Calculated properties

I adsorbed on clean Si(111)-2×2 (adatom and rest-atom structure), 10.4 atoms/nm², reaction 1/2 I2(g) → I(surface), cell area 1.53 nm² by HSE06//r2SCAN+rVV10 (remark: r2SCAN+rVV10 missed its lab check on metals; a rebuilt layer, which a real surface needn't reach) -> mean differential reaction energy over the range from zero to this coverage -1.05 eV, mean energy change of the reaction on going from 7.8 nm⁻² to this coverage 0.17 eV
rearranged form of bare C54-TiSi2(001), after adsorbing 0.6 I per nm², reaction HI(g) → I(surface) + 1/2 H2(g), 1.57 nm² cell by RPBE//r2SCAN+rVV10 (remark: not checked against measurements) -> mean differential reaction energy over the range from zero to this coverage -1.36 eV
β-Si$_3$N$_4$(0001) bearing 6.0 NH$_2$ and 6.0 NH per nm², following the adsorption of 5.3 HF per nm², reaction HF(g) → HF(surface, split or whole), cell area 1.50 nm² by RPBE//r2SCAN+rVV10 (remark: not checked against measurements) -> mean differential reaction energy over the range from zero to this coverage -0.99 eV, mean energy change of the reaction on going from 4.0 nm⁻² to this coverage -1.28 eV
GaN(0001) with F:Ga(top) = 3:4 after 1.0 HF per nm² have adsorbed, reaction HF(g) → HF(surface, split or whole), cell area 1.05 nm² by HSE06//r2SCAN+rVV10 (remark: not checked against measurements; the polar slab has an unscreened field) -> mean differential reaction energy over the range from zero to this coverage -0.88 eV
α-quartz SiO2(10-10) with 7.6 vicinal silanols per nm², after replacing 2.3 OH per nm² by Cl, reaction OH(surface) + HCl(g) → Cl(surface) + H2O(g), cell area 1.31 nm² by r2SCAN+rVV10 (remark: not checked against measurements) -> mean differential reaction energy over the range from zero to this coverage 0.46 eV, mean energy change of the reaction on going from 0.8 nm⁻² to this coverage 0.43 eV